Calculated properties

compound	system	method	remark	conduction band minimum below the vacuum level [eV]
H2MnO2	neutral O monovacancy in a sheet, 35-atom cell	RPBE	not the ground state; doubtful	1.0